{"compound": "YAlN2", "space_group": "R3m", "method": "PET-OMAD-S (machine-learned potential)", "shear modulus (VRH average) [GPa]": 40.91, "Young's modulus (Voigt–Reuss–Hill average) [GPa]": 111.3, "C11 [GPa]": 198.3, "C12 [GPa]": 82.02, "C13 [GPa]": 91.40, "C33 [GPa]": 287.4}
{"compound": "Pt3PdGeSi3", "space_group": "Pm", "method": "r²SCAN", "formation energy from the elements [eV/atom]": -0.61}